Calculations on the AlGa3Ba12Te2O24 (010) surface in Cmmm with r²SCAN+rVV10 yield an electron affinity χ from a semilocal functional of 0.43 eV and an ionisation potential from a semi-local functional of 3.12 eV.